Computed values

PdAu2In in P4/mmm, neutral In vacancy, 32-atom cell by DFT-PBEsol → density of states within about 0.4 eV of the Fermi level 0.356 states/eV per atom
ytterbium cadmium sulfide (Yb2CdS4) in I4_1/amd, tetragonal, neutral Cd vacancy (VCd), supercell size: 28 atoms by DFT-r2SCAN (remark: doubtful: the average over energy may be far from the value at the Fermi level itself, and can even change the other way) → density of states within about 0.4 eV of the Fermi level 2.790 states/eV per atom
intermetallic Pd2Co8Ni in C2/m, monoclinic by DFT-PBEsol → density of states within about 0.4 eV of the Fermi level 1.046 states/eV per atom, spin polarisation near the Fermi level -64.83 %, largest spin moment on one atom 1.772 μB
chromium molybdenum boride (CrMoB) in P4/nbm, tetragonal by DFT-PBEsol → density of states within about 0.4 eV of the Fermi level 0.753 states/eV per atom
La2Ni2GeAs in P-6m2, neutral Ge interstitial, 24-atom cell by optB86b-vdW → density of states within about 0.4 eV of the Fermi level 0.601 states/eV per atom
Sc10Ge3Te3 in P-62m by rMS-RPBEl → density of states within about 0.4 eV of the Fermi level 0.759 states/eV per atom
Ra2PdO3 in Immm, neutral O vacancy (next to 1 Pd), 30-atom cell by DFT-PBEsol → density of states within about 0.4 eV of the Fermi level 0.249 states/eV per atom
ScAg2Sb in P4/mmm, neutral Ag-on-Sc antisite, 32-atom cell by r2SCAN+SOC → density of states within about 0.4 eV of the Fermi level 0.342 states/eV per atom
lithium nickel phosphide (LiNi2P2) in I4/mmm, tetragonal by WC → density of states within about 0.4 eV of the Fermi level 0.507 states/eV per atom
gold copper tin antimonide (Au2Cu2SnSb) in I4mm, tetragonal by DFT (LDA) → density of states within about 0.4 eV of the Fermi level 0.331 states/eV per atom
zirconium cobalt germanide (Zr3CoGe2) in Pnma, orthorhombic by HSE12 → density of states within about 0.4 eV of the Fermi level 0.390 states/eV per atom
intermetallic MgLaPd2Ga in I-4m2, tetragonal, Si atom occupying a Ga lattice site (SiGa), substituted fraction x = 1/5 by SG4 → density of states within about 0.4 eV of the Fermi level 0.597 states/eV per atom
intermetallic La2PdCu3Al4 in P-4m2, tetragonal, neutral antisite La on the Cu sublattice (LaCu) (4-fold site), supercell size: 40 atoms by DFT-r2SCAN → density of states within about 0.4 eV of the Fermi level 0.573 states/eV per atom
ordered TaWS3.5Te0.5 in P1, triclinic by r2SCAN+D3(BJ) → density of states within about 0.4 eV of the Fermi level 0.427 states/eV per atom
strontium gold phosphide (SrAuP) in Pmmm, orthorhombic by MS-PBEl → density of states within about 0.4 eV of the Fermi level 0.227 states/eV per atom
Sn3Bi6SbAs2 in C2/m, monoclinic by DFT-r2SCAN → density of states within about 0.4 eV of the Fermi level 0.520 states/eV per atom
intermetallic Mg2Y3 in P4/mmm, tetragonal by DFT-PBEsol → density of states within about 0.4 eV of the Fermi level 1.187 states/eV per atom
intermetallic Sc2FeAu in P4/mmm, tetragonal by WC → density of states within about 0.4 eV of the Fermi level 0.654 states/eV per atom
palladium boride (Pd2B) in Pnnm, orthorhombic, Ga atom occupying a Pd lattice site (GaPd), substituted fraction x = 1/16 by DFT-r2SCAN → density of states within about 0.4 eV of the Fermi level 0.230 states/eV per atom
Rh3NiB2 in C2/m, neutral B vacancy (6-fold site), 36-atom cell by HSE12s → density of states within about 0.4 eV of the Fermi level 0.465 states/eV per atom
ordered ZrIn0.5Al0.5 in P4/mmm, tetragonal, Zn atom occupying an Al lattice site (ZnAl), substituted fraction x = 1/8 by DFT-HSE06 → density of states within about 0.4 eV of the Fermi level 0.528 states/eV per atom
ordered Hf1.5Ti1.5CN2 in P3m1, trigonal by HSE12s → density of states within about 0.4 eV of the Fermi level 0.256 states/eV per atom
intermetallic HfPdNiAl in P-3m1, trigonal by DFT-r2SCAN → density of states within about 0.4 eV of the Fermi level 0.481 states/eV per atom
niobium palladium silicide (NbPdSi) in Pnma, orthorhombic by MS1 → density of states within about 0.4 eV of the Fermi level 0.537 states/eV per atom
TiNbCAs in P-3m1, trigonal, neutral antisite C on the As sublattice (CAs), supercell size: 32 atoms by rev-vdW-DF2 → density of states within about 0.4 eV of the Fermi level 0.336 states/eV per atom
Ta9Pd25Si2 in Immm, middle pair by DFT-PBEsol → density of states within about 0.4 eV of the Fermi level 0.431 states/eV per atom, interaction energy of the pair (negative for attraction) 0.171 eV
gold copper silicide (AuCuSi) in F-43m, cubic, neutral O interstitial (O_i), supercell size: 24 atoms by DFT-PBEsol → density of states within about 0.4 eV of the Fermi level 0.331 states/eV per atom
Ni3Fe2Pt in P1 by BEEF-vdW → density of states within about 0.4 eV of the Fermi level 0.969 states/eV per atom, spin polarisation near the Fermi level -59.47 %, largest spin moment on one atom 2.794 μB
cobalt gold silicide (Co2AuSi4) in R-3m, rhombohedral by DFT-r2SCAN → density of states within about 0.4 eV of the Fermi level 0.378 states/eV per atom
CaCu2Al2 in P4/nmm, neutral Al vacancy (5-fold site), 30-atom cell by DFT-r2SCAN → density of states within about 0.4 eV of the Fermi level 0.445 states/eV per atom
HfRh6Sn in P4/mmm by HSEsol → density of states within about 0.4 eV of the Fermi level 0.483 states/eV per atom
Mn4GaGe3 in R3, neutral Mn vacancy (next to 2 Ga, 5 Ge and 6 Mn), 32-atom cell by DFT-PBEsol → density of states within about 0.4 eV of the Fermi level 0.776 states/eV per atom, spin polarisation near the Fermi level -8.12 %, net spin moment of the cell 23.14 μB, largest spin moment on one atom 1.891 μB